DFT results

non-crystalline InGaZnO4, Ga atom (neighbours O at 1.85 and 1.89 Å; H at 1.55 Å; nearest metal Zn at 2.69 Å; 1.55 Å from the defect) at an O vacancy holding one H (charge 0; as H on metal; the missing O was bonded to 1 In, 1 Ga and 1 Zn; nearest metals Ga at 1.6 Å, In at 1.8 Å, Ga at 2.6 Å, Ga at 3.5 Å and Ga at 3.6 Å)
functional: HSE06 on r²SCAN geometries
remark: not checked against measurements; a learned potential made the glass; the structure isn't a minimum in HSE06; this method's Ga and In couplings were 30 to 70% too small in two measured radicals; the isotropic part lacks core polarization; this form is never the stable one in HSE06
isotropic ⁶⁹Ga hyperfine coupling: -7.0 MHz
principal ⁶⁹Ga hyperfine value (smallest in size): -87.0 MHz
principal ⁶⁹Ga hyperfine value (middle in size): -94.0 MHz
principal ⁶⁹Ga hyperfine value (largest in size): 160 MHz

non-crystalline Ga2O3, Ga atom (neighbours O at 1.79, 1.84, 1.87 and 1.87 Å; nearest metal Ga at 2.75 Å; 2.57 Å from the defect) at interstitial H (charge 0; as unbonded H; nearest metals Ga at 2.6 Å, Ga at 2.9 Å, Ga at 2.9 Å, Ga at 2.9 Å and Ga at 3.0 Å)
functional: LAK on r²SCAN geometries
remark: a learned potential made the glass; the structure isn't a minimum in HSE06; the isotropic part lacks core polarization; this form is never the stable one in HSE06
isotropic ⁶⁹Ga hyperfine coupling: -41.6 MHz
principal ⁶⁹Ga hyperfine value (smallest in size): -39.9 MHz
principal ⁶⁹Ga hyperfine value (middle in size): -41.9 MHz
principal ⁶⁹Ga hyperfine value (largest in size): -43.1 MHz